Calculations on Bi_Ge (site 2 of 2) in orthorhombic Zn3Ga2Ge3N8 (No. 35) (1/6 substitution) with DFT-HSE06 yield a substitution energy of 4.58 eV.

Calculations on Ge_Al in cubic HfPdAgAl (No. 216) (1/8 substitution) with vdW-DF2 (remark: doubtful: it includes the strain energy of another functional's geometry) yield a substitution energy of 1.09 eV.

With optPBE-vdW, we obtain for Cd_In (site 2 of 4) in monoclinic In4GaAl3N8 (No. 6) (1/8 substitution) (remark: doubtful: it includes the strain energy of another functional's geometry) a substitution energy of 1.94 eV.

With PET-OMat-S (machine-learned potential), we obtain for In_Sn (site 1 of 3) in hexagonal TiFe6Sn6 (No. 191) (1/18 substitution) (remark: not the ground state) a substitution energy of 0.19 eV.

Calculations on Ag_Bi in hexagonal Bi2Si3O9 (No. 176) (1/4 substitution) with MACE-MPA-0 (machine-learned potential) yield a substitution energy of 5.40 eV.

With PET-OMat-S (machine-learned potential), we obtain for Al substituting for Ga in Ca3Pt4Ga4 (I-42m) (1 in 12) a substitution energy of -0.32 eV.

With DFT-HSE06, we obtain for Li_Cd in chalcopyrite CdGeAs2 (1/8 substitution) a substitution energy of 0.21 eV.

With rMS-RPBEl, we obtain for Si substituting for Sb in Pd2InSb (P-6m2) (1 in 8) a substitution energy of 0.56 eV.

With DFT-r2SCAN, we obtain for V substituting for Hf in HfO2 (P42/nmc) (1 in 16) (remark: doubtful: two programs disagree under PBEsol) a substitution energy of 3.83 eV.

Calculations on Ge substituting for P in GaAlPAs (P3m1) (1 in 9) with DFT-PBEsol yield a substitution energy of 1.86 eV.

With SevenNet-l3i5 (machine-learned potential), we obtain for Mg substituting for Mn in TiMn2 (Fd-3m) (1 in 16) a substitution energy of 1.78 eV.

Calculations on Pt_In in cubic In2Si2O7 (No. 227) (1/8 substitution) with DFT (LDA) (remark: doubtful: it includes the strain energy of another functional's geometry) yield a substitution energy of 4.49 eV.

With PET-OMat-S+D3(BJ) (machine-learned potential), we obtain for Bi_Se (site 3 of 7) in rhombohedral Cd5Zn2Se7 (No. 160) (1/21 substitution) a substitution energy of 2.26 eV.

With DFT-PBEsol, we obtain for Sb_Ge (9-fold site) in orthorhombic Zr5Ge3 (No. 69) (1/12 substitution) a substitution energy of 0.59 eV.

Calculations on Sb substituting for Te in K2PtTe2 (C2/m) (1 in 14) with DFT-HSE06 (remark: doubtful: it includes the strain energy of another functional's geometry) yield a substitution energy of 1.42 eV.

Calculations on I substituting for S (site 1 of 7) in Hf3ZrS7Se (P3m1) (1 in 28) with HSE06+D3(BJ) yield a substitution energy of 0.83 eV.